## CH2NH adsorbed on Mo(321)
rev-vdW-DF2 results
ΔE_ZPE upon adsorption: 0.01 eV
adsorbate net charge from Bader charge analysis: -0.88 e
Δφ on adsorption at 1.11 nm² per adsorbate: -0.41 eV
upper end of the adsorbate's harmonic vibrational spectrum: 3342 1/cm

## CH3CH(CH3)CH(CH3)CH3 adsorbed on Ru(0001)
rev-vdW-DF2 results
ΔE_ZPE upon adsorption: -0.07 eV
adsorbate net charge from Bader charge analysis: 0.01 e
Δφ on adsorption at 1.02 nm² per adsorbate: -0.84 eV
upper end of the adsorbate's harmonic vibrational spectrum: 3029 1/cm